Q: What does r²SCAN give for Hf2PbC [P63/mmc] (remark: without LO-TO splitting)?
A: The highest-frequency Γ mode without LO–TO splitting is 584 cm-1.

Task: estimate the SCAN+rVV10 result for cesium hexabromoniobate(V) [R-3m].
Answer: conduction-band effective mass 0.77 m_e